First-principles data

We ran r²SCAN+rVV10 on the reaction GeH4(g) → GeH3* + H* (dissociative adsorption) at facing atoms of two dimer rows (bare Si and bare Si) on adsorbate-free Si(001)-(2×1) (2.36 nm² cell) (remark: a state with two lone dangling bonds may have a lower, spin-polarized form) and found that its new Ge-Si bond length in the product is 2.38 angstrom and its new H-Si bond length in the product is 1.49 angstrom. When the reaction Ge2H6(g) → GeH3* + GeH3* (dissociative adsorption) at the two atoms of one dimer (bare Si and bare Si) on H-terminated Si(001)-(2×1) apart from the reaction site, with one subsurface Ge atom directly below the reaction site (2.36 nm² cell) is calculated with r²SCAN+rVV10, the shorter of the two new Ge-Si bond distances in the product is 2.37 angstrom and the longer of the two new Ge-Si bond distances in the product is 2.37 angstrom.